Simulation summary

RPBE//r²SCAN+rVV10 gives the reaction H(g) → H(surface) on H-adsorbed InP(110) (θ = 5.4 H/nm², initially adsorbate-free surface) (1.47 nm² cell) (remark: r2SCAN+rVV10 missed its lab check on metals) a ΔE_r averaged over coverage from 0 to this value of -2.38 eV.
RPBE//r²SCAN+rVV10 gives the reaction HCl(g) → Cl(surface) + 1/2 H2(g) on Cl-adsorbed NiAl(110) (θ = 8.7 Cl/nm², initially adsorbate-free surface) (0.92 nm² cell) (remark: r2SCAN+rVV10 missed its lab check) a ΔE_r averaged over coverage from 0 to this value of -0.61 eV.